Simulation summary

[DFT-HSE06] ordered CdTe₀.₈₇₅Se₀.₁₂₅ (F4̄3m): calculated band gap with SOC = 1.11 eV
[DFT-HSE06] AgHg₆InSi₄O₄F₂₄ (C2): calculated band gap with SOC = 1.04 eV
[DFT-HSE06] Mg₂Al₄ZrSiN₈ (Pm): calculated band gap with SOC = 2.85 eV
[r²SCANh] tetragonal In₂S₃: calculated band gap with SOC = 2.01 eV, ρ_calc = 4.53 g/cc, energy relative to competing phases = -43 meV/atom; vs expt.: band gap = 2.1 eV, density = 4.61 g/cm³ (β)
[DFT-HSE06] Ba₂Mn₂Zn₂As₂Te₃ (I4̄m2): calculated band gap with SOC = 1.26 eV, ρ_calc = 5.59 g/cc
[DFT-r2SCAN] Cu₃NiAl₄Se₈ (P4̄): calculated band gap with SOC = 0.69 eV
[DFT-HSE06] TlSr4Hf12TaO32 (R-3): calculated band gap with SOC = 5.17 eV, ρ_calc = 8.94 g/cc, energy relative to competing phases = 23 meV/atom
[r²SCAN0] Li2Ca2NdLuF12 (P3) (remark: 4f levels left out): calculated band gap with SOC = 11.18 eV